Comparing methods with experiment: density

Dy3CuGeS7 (P63)
- calculated, DFT-r2SCAN: 5.78 g/cm³
- experiment: 5.839 g/cm³ (hexagonal, calculated from X-ray cell)

AgCNO (Cmcm)
- calculated, r2SCAN+D3(BJ): 4.243 g/cm³
- calculated, r2SCAN+D4: 4.21 g/cm³
- calculated, optB86b-vdW: 4.1 g/cm³
- calculated, r2SCAN+rVV10: 4.35 g/cm³
- calculated, HSE06+D3: 3.91 g/cm³
- calculated, rev-vdW-DF2: 3.88 g/cm³
- experiment: 4.107 g/cm³ (orthorhombic, single crystal, X-ray density, X-ray diffraction)

Na2Ga2SnS6 (Fdd2)
- calculated, r2SCAN+rVV10: 3.08 g/cm³
- experiment: 3.052 g/cm³ (α, orthorhombic, X-ray density)
- experiment: 3.073 g/cm³ (α, orthorhombic, X-ray density)

rock-salt LaTe (Fm-3m)
- calculated, DFT-PBE: 6.49 g/cm³
- calculated, SCAN: 6.5 g/cm³
- calculated, DFT (LDA): 6.93 g/cm³
- calculated, r2SCAN+rVV10: 6.56 g/cm³
- calculated, DFT-r2SCAN: 6.46 g/cm³
- calculated, vdW-DF3-opt2: 6.64 g/cm³
- calculated, DFT-PBEsol: 6.784 g/cm³
- experiment: 6.68 g/cm³ (cubic, theoretical density)